[LDA] (010) Cd1 Hg1 Mg2 Se4 surface in Cm, monoclinic, 4.3 Å thick film: electron affinity = 3.95 eV
[TASK] (10-11) MgGeO3 ilmenite surface, 8.2 Å thick film: electron affinity = 1.62 eV
[r²SCAN+D3(BJ)] Ca2 Cl2 S1 in R-3m, rhombohedral, two-dimensional structure, 1L: electron affinity = 3.20 eV
[PBE0@PBE] (001) ordered Ge0.5Si0.5O2 surface in P-42_1m, tetragonal, 5.6 Å thick film: electron affinity = 4.09 eV
[TM] S7 Se1 Sn3 Ti1 in Pm, monoclinic, two-dimensional structure, 1L: electron affinity = 5.79 eV
[PBEsol] (101) Ba1 Ca1 Pb1 surface in P4/nmm, tetragonal, 13.3 Å thick film: electron affinity = 3.69 eV
[r2SCAN] Ba2 S3 Sr1, (100) thin film, around 11 Å thick, {110} surface in the parent cubic setting, substitutional Pb on the outermost Ba sites: electron affinity = 3.46 eV
[r2SCAN] (010) Cd1 Pb3 Se1 Te3 surface in Amm2, orthorhombic, 13.2 Å thick film (remark: doubtful: the cell's symmetry or starting geometry may have kept it from a lower structure): electron affinity = 4.46 eV